[r2SCAN+rVV10] a free-standing (010) film of 6 cation layers cut from polar orthorhombic (Pca21) Hf0.5Zr0.5O2, polar axis c, Hf and Zr in alternate planes, 2×1 cell, bare, doped with 1 Ge for Hf per 53 Å² cell, dopants in the second cation layer (remark: not checked against measurements): mean effective co-ordination number of germanium = 4.9, mean Ge bond distance = 1.818 Å, average net Bader charge per Ge atom = 2.49 e, avg. bond-vector change (far from dopants) = 0.03 Å